Computed values

## triclinic CdHg₂Mg₃Se₂Te₄ [P1]
DFT-PBEsol results
remark: doubtful: it relaxed to a cell whose proportions differ from the given one's by over 8%
average electronic part of the relative permittivity: 7.993
n_∞ (orientational average): 2.827

## MgCd2Zn [Fm-3m]
PET-OMAD-S (machine-learned potential) results
V/N: 19.0 Å³/atom

## wolframite-type nickel molybdate, ε_biax = -3% in the (001) plane
DFT-r2SCAN results
remark: not the ground state
softest optical mode frequency at q = 0 (negative if unstable): 103.7 cm^-1

## low-pressure magnesium boron nitride, ε_biax = +1.5% in the (0001) plane
DFT-HSE06 results
remark: without LO-TO splitting
highest Γ-point phonon frequency: 1862 cm^-1

## WTi2ZrC4 [R3m]
DFT-r2SCAN results
V/N: 10.9 Å³/atom

## hexagonal CeHI₂ [P6₃/mmc]
r2SCAN+D3(BJ) results
V/N: 28.9 Å³/atom

## trigonal ClI₅P₃Rh₃ [P31m]
rVV10 results
softest optical mode frequency at q = 0 (negative if unstable): 41.08 cm^-1

## cubic Li₃S₄Ta [P4̄3m]
DFT (LDA) results
V/N: 25.6 Å³/atom

## Zr8Pt2AgAu [I4/mmm]
DFT-r2SCAN results
density of states within about 0.4 eV of the Fermi energy: 0.593 states/eV per atom

## tetragonal CdSnP₂ (cadmium tin phosphide) [I4̄2d], in the unit cell of ZnSnP₂
DFT-r2SCAN results
average distance from each atom to its closest neighbor: 2.443 angstrom
mean distance d_avg of the 4 nearest atoms from the Cd site: 2.460 angstrom

## trigonal SiP (silicon phosphide) [P3̄m1], +2% (0001) biaxial strain, out-of-plane dimension fixed
DFT (LDA) results
strain-induced change in total energy: 9.897 meV atom⁻¹
mean in-plane stress (negative in compression): 3.946 GPa

## cubic BaCdPt₄ [F4̄3m]
DFT-r2SCAN results
remark: without LO-TO splitting
highest Γ-point phonon frequency: 196 cm^-1